Q: What does LDA on rescaled PBEsol geometries give for step B, running along a close-packed row and exposing a triangular microfacet, on the titanium-terminated (111) surface of TiN (space group No. 225) (unreconstructed, one layer high, from the vicinal (332) surface with terraces 13.8 Å wide, lowest-energy edge termination in PBEsol at midway chemical potentials, whose least coordinated atom is Ti with 3 neighbours, with 0.67 more N atoms per period than the crystal and its terraces would have) (remark: the same calculation in r2SCAN+rVV10 missed its lab check; the unreconstructed terrace may be unstable against steps)?
A: The ledge energy per edge period with μ at the mean of its pure-element bounds is -553 meV, the step formation energy β per unit length (chemical potentials halfway between the elemental limits) is -187.0 meV/Å, the E_step per period (Ti-rich, μ_Ti = μ of pure Ti) is 899 meV and the E_step per period (N-rich, μ_N = μ of pure N) is -2005 meV.